First-principles data

When Hf2CdC [R3m, #160] is calculated with DFT-PBEsol, the density of states within about 0.2 eV of the Fermi level is 0.578 states/eV per atom and the mean Fermi velocity is 3.379 10⁵ m/s.
When Ni2B [I4/mcm, #140] is calculated with AM05, the density of states within about 0.2 eV of the Fermi level is 0.614 states/eV per atom.
When Mg3Pt2Au [P4/mmm, #123] ((110) in-plane biaxial strain of +0.75%) is calculated with r2SCAN-L, the density of states within about 0.2 eV of the Fermi level is 0.257 states/eV per atom, the energy relative to the unstrained cell is 0.906 meV/atom and the mean in-plane stress, positive in tension is 1.223 GPa.
We ran r2SCAN+SOC on Sc2ZrN [Immm] and found that its density of states within about 0.2 eV of the Fermi level is 0.818 states/eV per atom and its mean Fermi velocity is 2.862 10⁵ m/s.
We ran AM05+SOC on Mg2ScAg [F-43m, #216] and found that its density of states within about 0.2 eV of the Fermi level is 0.604 states/eV per atom and its mean Fermi velocity is 3.963 10⁵ m/s.
We ran hybrid DFT (HSE06) on MgLa2FeS6 [R-3, #148] and found that its density of states within about 0.2 eV of the Fermi level is 0.193 states/eV per atom, its spin polarisation near the Fermi level is -15.15 % and its largest spin moment on one atom is 1.214 μB.
When SrAg [R-3m, #166] is calculated with hybrid DFT (HSE06), the density of states within about 0.2 eV of the Fermi level is 0.489 states/eV per atom and the mean Fermi velocity is 6.657 10⁵ m/s.
When CdSnAsSb [R3m] (on the lattice of ZnSnAsSb) is calculated with DFT-PBEsol, the density of states within about 0.2 eV of the Fermi level is 0.078 states/eV per atom.
When Mg4ZnCu3 [P4/mmm] is calculated with DFT (r2SCAN), the density of states within about 0.2 eV of the Fermi level is 0.255 states/eV per atom.
We ran HSE12 on RuCoAl [Cmcm, #63] ((001) in-plane biaxial strain of +0.8%) and found that its density of states within about 0.2 eV of the Fermi level is 0.231 states/eV per atom, its spin polarisation near the Fermi level is -1.21 %, its largest spin moment on one atom is 2.340 μB, its energy relative to the unstrained cell is 1.863 meV/atom and its mean in-plane stress, positive in tension is 2.892 GPa.
When NbMoSi2 [P3m1] is calculated with mBEEF, the density of states within about 0.2 eV of the Fermi level is 0.473 states/eV per atom.
We ran hybrid DFT (HSE06) on TiVSi2 [Immm] and found that its density of states within about 0.2 eV of the Fermi level is 0.391 states/eV per atom and its mean Fermi velocity is 5.937 10⁵ m/s.
When IrAgCu2 [P4/mmm, #123] is calculated with DFT-PBEsol, the density of states within about 0.2 eV of the Fermi level is 0.920 states/eV per atom, the mean Fermi velocity is 3.455 10⁵ m/s, the shear modulus (Hill average) is 62.58 GPa, the Young's modulus (Hill average) is 168.9 GPa, the elastic constant C11 is 285.8 GPa and the elastic constant C12 is 133.1 GPa.
We ran SCAN+rVV10 on Ta2Se [P4/nmm, #129] ((001) in-plane biaxial strain of +3%) and found that its density of states within about 0.2 eV of the Fermi level is 0.487 states/eV per atom, its energy relative to the unstrained cell is 35.15 meV/atom and its mean in-plane stress, positive in tension is 9.965 GPa.
When Pt5CdP [P4/mmm, #123] is calculated with DFT-PBEsol, the density of states within about 0.2 eV of the Fermi level is 0.439 states/eV per atom.
We ran hybrid DFT (HSE06) on HfZrSnC [P63mc, #186] and found that its density of states within about 0.2 eV of the Fermi level is 0.297 states/eV per atom.
We ran DFT (r2SCAN) on NbNiGe [P-62m, #189] and found that its density of states within about 0.2 eV of the Fermi level is 0.753 states/eV per atom and its energy relative to the P4/nmm structure is 29.00 meV/atom.
We ran DFT-PBEsol on TaMoRu3Rh3 [P-6m2, #187] and found that its density of states within about 0.2 eV of the Fermi level is 0.872 states/eV per atom, its shear modulus (Hill average) is 162.6 GPa, its Young's modulus (Hill average) is 414.8 GPa, its elastic constant C11 is 523.1 GPa, its elastic constant C12 is 201.1 GPa and its elastic constant C13 is 184.9 GPa.
We ran DFT (LDA) on MgO4 [P2/m, #10] and found that its density of states within about 0.2 eV of the Fermi level is 0.525 states/eV per atom.
When ZnPdNiIn [F-43m, #216] is calculated with SOGGA11, the density of states within about 0.2 eV of the Fermi level is 0.521 states/eV per atom and the mean Fermi velocity is 6.885 10⁵ m/s.
When Ba2AuCu [Amm2, #38] (in the unit cell of Ca2AuCu) is calculated with DFT-PBEsol, the density of states within about 0.2 eV of the Fermi level is 0.816 states/eV per atom, the mean Fermi velocity is 3.916 10⁵ m/s, the Drude plasma energy (mean over directions) is 4.207 eV and the resistivity times mean free path, ρλ (mean over directions) is 12.96 10⁻¹⁶ Ω m².
When Mo3TiC4 [Cmmm, #65] (in the unit cell of Nb3TiC4) is calculated with DFT-PBEsol, the density of states within about 0.2 eV of the Fermi level is 0.548 states/eV per atom.
We ran BEEF-vdW on NbTaMo4 [P3m1, #156] and found that its density of states within about 0.2 eV of the Fermi level is 0.507 states/eV per atom.
When Sc2ZrS4 [Cmmm, #65] is calculated with WC, the density of states within about 0.2 eV of the Fermi level is 0.440 states/eV per atom.
When Mo2N [P-31m, #162] is calculated with rSCAN, the density of states within about 0.2 eV of the Fermi level is 0.630 states/eV per atom.
We ran hybrid DFT (HSE06) on Sc3CoIn2 [P4/mmm, #123] and found that its density of states within about 0.2 eV of the Fermi level is 0.269 states/eV per atom, its spin polarisation near the Fermi level is 7.29 %, its shear modulus (Hill average) is 50.31 GPa, its Young's modulus (Hill average) is 124.5 GPa, its elastic constant C11 is 123.1 GPa and its elastic constant C12 is 56.41 GPa.
When Hf2MoAg [P4/mmm, #123] is calculated with DFT-PBEsol, the density of states within about 0.2 eV of the Fermi level is 0.771 states/eV per atom, the mean Fermi velocity is 4.218 10⁵ m/s, the shear modulus (Hill average) is 51.45 GPa, the Young's modulus (Hill average) is 137.7 GPa, the elastic constant C11 is 229.4 GPa and the elastic constant C12 is 118.0 GPa.
When MoTi3C4 [I4/mmm, #139] is calculated with DFT (r2SCAN), the density of states within about 0.2 eV of the Fermi level is 0.289 states/eV per atom.
When Ba2MgCd3Ge4 [C222, #21] is calculated with DFT-PBEsol (remark: doubtful), the density of states within about 0.2 eV of the Fermi level is 0.390 states/eV per atom.
We ran mBEEF on Al2B3As3Sb2 [Imm2, #44] (under an applied pressure of 16 GPa) and found that its density of states within about 0.2 eV of the Fermi level is 0.170 states/eV per atom.
We ran AM05 on W2RuNi [Pmm2, #25] (uniaxial strain ∥ [001]: -1%) (remark: doubtful: the average over energy may be far from the value at the Fermi level itself, and can even change the other way) and found that its density of states within about 0.2 eV of the Fermi level is 0.875 states/eV per atom.
We ran vdW-DF3-opt1 on TaF4 [I4/mmm, #139] ((001) in-plane biaxial strain of -2%) and found that its density of states within about 0.2 eV of the Fermi level is 0.568 states/eV per atom, its energy relative to the unstrained cell is 12.26 meV/atom and its mean in-plane stress, positive in tension is -8.079 GPa.